First-principles data

When Ag on Zn's site next to N on O's site in wurtzite ZnO (P63mc) (charge -1, spin 1/2, about C3v symmetry, nucleus: Zn with 4 O at 1.97 to 2.01 Å, 2.96 Å from the atom with the most spin) is calculated with r2SCAN on HSE06 geometries, the quadrupole coupling constant of ⁶⁷Zn is 6.70 MHz and the Voronoi atomic spin population ρ is 0.004 electrons.